Simulation summary

formula & symmetry & case & theory & remark & relative energy ΔE with respect to the most favorable terrace site [eV] \\
\hline
Cu (copper) & Fm-3m & atomic Br adsorbate on the (111)-oriented surface, stepped (332) slab, no reconstruction, step type: B (close-packed, triangular microfacet), terrace width: 11.7 Å, coverage: 1 Br per 7.6 Å of step, site: fcc hollow at step, Cu coordination: 2 edge + 1 terrace & r2SCAN+rVV10 on rescaled PBEsol geometries & not checked against measurements & -0.25 \\